Calculated properties

crystal  system  theory  remark  E_seg,min (from a bulk Ru substitutional site, negative if bound) [eV]
Ti impurity at the (10-13) symmetric tilt boundary with [1-210] tilt axis in hexagonal close-packed Ru  one impurity atom per 0.67 nm²  RPBE  the same calculation in r2SCAN missed its lab check  -0.41